formula	symmetry	system	method	result
MgAuSn	P63mc	using the YAuSn cell parameters	GGA-PBEsol	average nearest-neighbor distance 2.788 Å; average nearest-neighbor distance at the 14-coordinate Mg site 3.346 Å
delta′-NbN	-	under biaxial strain of +2.4% in the (0001) plane, other dimensions fixed	GGA-PBEsol	average nearest-neighbor distance 2.226 Å; minimum distance from N to its nearest neighbors 2.226 Å; distance from N to its farthest first-shell neighbor 2.226 Å
rhombohedral LaAlO3	R-3c	+1% biaxial strain in the (0001) plane, other dimensions held	GGA-PBEsol	average nearest-neighbor distance 2.031 Å; minimum distance from Al to its nearest neighbors 1.917 Å; distance from Al to its farthest first-shell neighbor 1.917 Å
PtCu2Al	Fm-3m	using the ZrCu2Al cell parameters	r²SCAN	average nearest-neighbor distance 2.686 Å; average nearest-neighbor distance at the 8-coordinate Pt site 2.686 Å
ZnF2	P42/mnm	on the lattice of MgF2	GGA-PBEsol	average nearest-neighbor distance 1.973 Å; average nearest-neighbor distance at the 6-coordinate Zn site 1.994 Å
Ti2CN	R-3m	using the Hf2CN cell parameters	GGA-PBEsol	average nearest-neighbor distance 2.272 Å; average nearest-neighbor distance at the 6-coordinate Ti site 2.279 Å
ScPt	Pm-3m	using the ScRu cell parameters	GGA-PBEsol	average nearest-neighbor distance 2.744 Å; average nearest-neighbor distance at the 8-coordinate Pt site 2.744 Å
ordered AlP0.25Sb0.75	R3m	using the Al4PAs3 cell parameters	GGA-PBEsol	average nearest-neighbor distance 2.407 Å; average nearest-neighbor distance at the 4-coordinate Sb site 2.485 Å
NbTaC2	R-3m	on the lattice of ZrTaC2	GGA-PBEsol	average nearest-neighbor distance 2.268 Å; average nearest-neighbor distance at the 6-coordinate Nb site 2.287 Å
cubic GaAs	-	under biaxial strain of -4.5% in the (111) plane, other dimensions fixed	GGA-PBEsol	average nearest-neighbor distance 2.372 Å; minimum distance from Ga to its nearest neighbors 2.372 Å; distance from Ga to its farthest first-shell neighbor 2.402 Å
fluorite-type SrCl2	Fm-3m	under biaxial strain of +3% in the (001) plane, other dimensions fixed	GGA-PBEsol	average nearest-neighbor distance 3.049 Å; minimum distance from Cl to its nearest neighbors 3.049 Å; distance from Cl to its farthest first-shell neighbor 3.049 Å
ordered Ta0.25Nb0.75	P4/mmm	using the TaMo3 cell parameters	GGA-PBEsol	average nearest-neighbor distance 2.736 Å; first-shell ⟨d⟩ at the Nb site 2.879 Å
MoRuNiAl	P4mm	on the lattice of TaRuNiAl	GGA-PBEsol	average nearest-neighbor distance 2.570 Å; average nearest-neighbor distance at the 14-coordinate Mo site 2.817 Å
Ru2Si	P-62m	using the Pd2Si cell parameters	GGA-PBEsol	average nearest-neighbor distance 2.475 Å; first-shell ⟨d⟩ at the Ru site 2.650 Å
cubic BAs	-	under biaxial strain of +3% in the (001) plane, other dimensions fixed	GGA-PBEsol	average nearest-neighbor distance 2.112 Å; minimum distance from B to its nearest neighbors 2.112 Å; distance from B to its farthest first-shell neighbor 2.112 Å
CuAu-ordered In0.5Ga0.5P	-	under biaxial strain of +2% in the (001) plane, other dimensions fixed	GGA-PBEsol	average nearest-neighbor distance 2.451 Å; minimum distance from In to its nearest neighbors 2.553 Å; distance from In to its farthest first-shell neighbor 2.553 Å